Simulation summary

Formula  Case  Method  Remark  Result
4H-SiC  O–B defect pair (O$_\text{i}$–B$_\text{C}$), 4H polytype, charge 0, spin 1/2, on the hexagonal site of C, about Cs symmetry, nucleus: Si with 1 O at 1.85 Å, 3 C at 1.86 to 1.91 Å and 1 B at 2.09 Å, 2.09 Å from the atom with the most spin  PBEsol on HSE06 geometries  this charge is never the stable one; the isotropic part lacks core polarization  isotropic ²⁹Si hyperfine coupling a -57.4 MHz; axial ²⁹Si hyperfine coupling b (A∥ = a + 2b) -16.1 MHz
a-Al$_2$O$_3$ with F coverage of 7.2 nm⁻²  surface Al atom (bonded to 2 F and 2 O, and to Cl of the adsorbate; 0.1 Å below the adsorbate-free surface's top heavy atom) beside intact adsorbed BCl3, areal coverage of 0.90 per square nanometer  PBEsol ΔSCF on r2SCAN+rVV10 geometries  its lab check passed, but had no case like this; one small patch, and a learned potential made the glass; the surface is metastable, as it has a lower form; partly dissociated, with a bond stretched by over 18%; at best metastable, as a reacted form is lower; a bond of the surface opens  core-level Al 2p3/2 binding-energy shift (relative to the substrate's own line) 0.10 eV
gas-phase dissociative electron attachment e⁻ + Co(MeCp)H → CoH⁻ + MeCp  -  B2GP-PLYP-D3(BJ)//ωB97X-D3(BJ)  not checked against measurements; a ground state's spin is unsure  thermochemical threshold energy at 0 K 2.97 eV
dissociative electron attachment to gas-phase (InH$_3$)2 yielding InH$_3$⁻ and InH$_3$  -  CCSD(T)//ωB97X-D3(BJ)  not checked against measurements  thermochemical threshold energy at 0 K 0.39 eV
interstitial O in amorphous In-Ga-Zn oxide (In:Ga:Zn = 4:1:1)  at a site where it rests at charge 0 as a peroxide ion, with O bonded to In at 2.10 Å, In at 2.37 Å, and O bonded to In at 2.23 Å, In at 2.28 Å, Fermi level at the conduction band minimum, against ½O2  DD-PBE0  a learned potential made the glass; not checked against measurements, and a related check on crystals missed; one site in one model  formation energy (charge 0) 0.58 eV; formation energy (charge -2) -1.94 eV
3-layer WSe$_2$ nanosheet with AbA CaC AbA interlayer registry  stacking listed bottom to top, anions in uppercase  rev-vdW-DF2 with spin-orbit coupling  not checked against measurements  share of the conduction band minimum on layer 2 from the bottom 55 %; share of the conduction band minimum on layer 3 from the bottom 22 %
inward diffusion of C at the Ir(100) surface  1.7 C atoms/nm², from its most stable site on the surface to that up to 2.15 Å deep  rev-vdW-DF2 + harmonic transition-state theory  the real surface reconstructs, unlike this one  log10 of the rate constant in s⁻¹ (200 °C) -15.1; log10 of the rate constant in s⁻¹ (300 °C) -10.2; log10 of the rate constant in s⁻¹ (400 °C) -6.8
m-HfO$_2$  C interstitial, charge +3, spin 1/2, about C1 symmetry, nucleus: Hf with 7 O at 2.01 to 2.33 Å, 4.52 Å from the atom with the most spin  PBEsol on HSE06 geometries  this charge is never the stable one; the isotropic part lacks core polarization  isotropic ¹⁷⁷Hf hyperfine coupling a 14.8 MHz; axial ¹⁷⁷Hf hyperfine coupling b (A∥ = a + 2b) 1.16 MHz
O interstitial in an amorphous In-Ga mixed oxide (In:Ga = 2:1 by moles of metal)  -  HISS  a learned potential made the glass; not checked against measurements, and a related check on crystals missed  standard deviation over sites of the transition level (0/-2) 0.27 eV; standard deviation over sites of the transition level above valence band (0/-2) 0.27 eV
amorphous In-Ga-Zn-O (In:Ga:Zn = 3:1:2)  O atom (bonded to 2 In and 1 Ga at 1.88 to 2.17 Å), defect-free quenched configuration #1  r2SCAN meta-GGA  such values missed their lab check; a learned potential made the glass  quadrupole coupling C_Q of ¹⁷O 4.85 MHz; field-gradient asymmetry η 0.56
α-cristobalite SiO2(101) with 4.9 single silanols per nm²  surface O atom (bonded to Si, and to Si of the adsorbate; 0.3 Å below the adsorbate-free surface's top heavy atom) beside the adsorbed product of the step O-H* + SiH2(NHtBu)2 → O-SiH2(NHtBu)* + tBuNH2, coverage 0.61 per nm²  r2SCAN on r2SCAN+rVV10 geometries  the product may have lower forms  Bader charge of O (ground state) -1.64 e; Bader charge of O (with the core hole, counting its charge) -0.91 e
gas-phase oxidative addition IrCp + H2 → IrH2Cp  -  PBE0-D3(BJ)//ωB97X-D3(BJ)  the same calculation in ωB97M-V missed its lab check on activation energies; a lower saddle may exist; strong spin-orbit coupling is left out  activation enthalpy at 298 K (from separated reactants, triplet path) -2.6 kJ/mol
underdense amorphous InGaZnO$_4$ of density 4.75 g/cm³  O atom (bonded to 3 In and 1 Ga at 1.97 to 2.31 Å), defect-free quenched configuration #7  LAK on r2SCAN geometries  such values missed their lab check; a learned potential made the glass  quadrupole coupling C_Q of ¹⁷O 2.01 MHz
the gas-phase dissociative ionization e⁻ + BCl(OiPr) → B(OiPr)⁺ + Cl + 2 e⁻  -  CCSD(T)//ωB97X-D3(BJ)  not checked against measurements  thermochemical threshold energy at 0 K 11.69 eV
wurtzite GaN with Sr on 12.5% of the cation sites and Ti on 12.5% of the cation sites  stress-free, one quasi-random Ga36Sr6Ti6N48 cell, single domain  HSE06 hybrid DFT  not checked against measurements  elastic constant C11 265 GPa; elastic constant C12 124 GPa; elastic constant C13 100 GPa; elastic constant C33 276 GPa; elastic constant C44 72 GPa
amorphous In-Ga-Zn-O (In:Ga:Zn = 2:1:1)  O atom (bonded to 1 In and 3 Zn at 1.97 to 2.16 Å), defect-free quenched configuration #5  LAK on r2SCAN geometries  such values missed their lab check; a learned potential made the glass  quadrupole coupling C_Q of ¹⁷O 2.81 MHz
clean (111) surface of copper  RuO4 adsorbed on a full inhibitor layer of butylphosphonic acid (bound by BuPO3H2 → PC4H10O3* + ½ H2; 5.4 per nm²), less one molecule per cell,, 1.48 nm² supercell  transition-state theory on rev-vdW-DF2//r2SCAN+rVV10  not checked against measurements; it binds more strongly between the inhibitors; the adsorbed precursor is ionized, so this holds only at about one per cell; the reference layer relaxed to a lower form; with estimated vibrations  Arrhenius activation energy of molecular desorption (250 °C) 0.52 eV; log10 of the rate constant of molecular desorption in s⁻¹ (150 °C) 9.2; log10 of the rate constant of molecular desorption in s⁻¹ (250 °C) 10.4; log10 of the rate constant of molecular desorption in s⁻¹ (350 °C) 11.2
single Ru adatom on the Mo_0.75Cu_0.25 top layer of Mo(110)  -  r2SCAN+rVV10  the added element's arrangement is assumed  energy change on exchange with a surface atom -0.597 eV
Ru(0001), with a quarter layer of O in hcp hollows (2×2)  F atom (in a molecule with no bond to the surface; bonded to Cl; F-Cl 1.67 Å) of intact adsorbed ClF3, coverage 0.99 per nm²  r2SCAN+rVV10  partly dissociated, with a bond stretched by over 18%; at best metastable, as a reacted form is lower  height above the adsorbate-free surface's top heavy atom 2.8 Å
isolated neutral Cr–Ru diatomic system  lowest-lying state found, central collision (b = 0), energy in the centre-of-mass frame  scalar-relativistic LDA  not checked against measurements  distance of closest approach (at 1000 eV) 0.594 Å; distance of closest approach (at 3000 eV) 0.4124 Å
amorphous In-Ga-Zn-O (In:Ga:Zn = 1:2:1)  Ga atom (bonded to 4 O; 3.39 Å from the defect) at an O vacancy (charge +2; the missing O was bonded to 2 Ga and 1 Zn; nearest metals Zn at 2.1 Å, Ga at 2.7 Å, Ga at 2.9 Å, Ga at 3.3 Å and Ga at 3.3 Å)  HSE06 on r2SCAN geometries  such values missed their lab check; a learned potential made the glass; includes a lasting rearrangement of the glass  quadrupole coupling C_Q of ⁷¹Ga 24.8 MHz
a-Si$_3$N$_4$ surface bearing 4.3 NH$_2$ groups and 4.3 NH groups per nm²  reaction N-H* + Mo(MeCp)(CO)2(NO) → N-Mo(CO)2(NO)* + MeCpH (Mo(MeCp)(CO)2(NO) = dicarbonyl(methylcyclopentadienyl)(nitrosyl)molybdenum) at a full inhibitor layer of acetic acid (bound by AcOH + NH2* → C2H3O2* + NH3; 4.3 per nm²), 1.16 nm² supercell  r2SCAN+rVV10  one patch of a glass that a learned potential made; the slab has a lower form  reacting H-C distance at the transition state 1.47 Å; reacting Mo-N distance at the transition state 2.36 Å; reacting N-H distance at the transition state 1.39 Å; reacting Mo-C distance at the transition state (shortest of 5) 2.58 Å; reacting Mo-C distance at the transition state (longest of 5) 3.41 Å
amorphous oxide of In and Ga in the atomic ratio 3:1  O atom (bonded to 3 In; 3.13 Å from the defect) at an O vacancy (charge 0; the missing O was bonded to 2 In and 1 Ga; nearest metals Ga at 1.6 Å, In at 2.0 Å, In at 2.6 Å, In at 2.9 Å and In at 3.7 Å)  r2SCAN meta-GGA  not checked against measurements; a learned potential made the glass; with the core hole its sign may differ  initial-state O 1s binding-energy shift (relative to its element's mean in the defect-free film) -0.48 eV; initial-state O 1s binding-energy shift (relative to the same atom without the defect) -0.03 eV
gaseous TaPhF4  name: tetrafluoro(phenyl)tantalum  ωB97X-D3(BJ)  -  zero-point energy 2.740 eV